| Crystal | System | Method | Remark | ²H quadrupolar coupling constant (C_Q) [MHz] | η (EFG) |
|---|---|---|---|---|---|
| a-InGaZnO4 (cooling rate 270 K/ps) | H atom (neighbours Zn at 1.73 Å (which has 4 O), In at 1.87 Å (5 O); nearest O at 2.46 and 2.60 Å) at interstitial H (charge -1; as H on metal; nearest metals Zn at 1.7 Å, In at 1.9 Å, Zn at 2.6 Å, Ga at 2.8 Å and Ga at 3.0 Å) | LAK on r2SCAN geometries | such values missed their lab check, which had only other elements; a learned potential made the glass; usually not the lowest form at this charge | 0.059 | 0.28 |